{"compound": "elementary step AlBrCl* + * → AlBr* + Cl* on Al3Ta(110) with Al termination", "method": "rev-vdW-DF2", "length of the breaking Al-Cl bond in the transition state [angstrom]": 3.11, "magnitude of the imaginary vibrational wavenumber at the saddle point, slab kept rigid [cm⁻¹]": 38, "Bader charge on the adsorbate in the transition state (net) [e]": -0.82, "ZPE correction to Ea,fwd [eV]": -0.01}
{"compound": "reaction AlCl* → Al* + Cl* on the Al/Co-terminated CoAl(110) surface", "method": "rev-vdW-DF2", "length of the breaking Al-Cl bond in the transition state [angstrom]": 2.60, "magnitude of the imaginary vibrational wavenumber at the saddle point, slab kept rigid [cm⁻¹]": 116, "Bader charge on the adsorbate in the transition state (net) [e]": 0.29, "ZPE correction to Ea,fwd [eV]": -0.02}
{"compound": "dissociation of adsorbed AlCl2F into adsorbed AlClF and an adsorbed Cl atom on Al-terminated γ-TiAl(110)", "method": "rev-vdW-DF2", "length of the breaking Al-Cl bond in the transition state [angstrom]": 3.04, "magnitude of the imaginary vibrational wavenumber at the saddle point, slab kept rigid [cm⁻¹]": 80, "Bader charge on the adsorbate in the transition state (net) [e]": -1.49, "ZPE correction to Ea,fwd [eV]": -0.01}
{"compound": "surface reaction Al(CH2CHCH2)Cl_ads → Al(CH2CHCH2)_ads + Cl_ads on NiAl(110), Al/Ni termination", "method": "rev-vdW-DF2", "length of the breaking Al-Cl bond in the transition state [angstrom]": 4.06, "magnitude of the imaginary vibrational wavenumber at the saddle point, slab kept rigid [cm⁻¹]": 87, "Bader charge on the adsorbate in the transition state (net) [e]": 0.19, "ZPE correction to Ea,fwd [eV]": -0.02}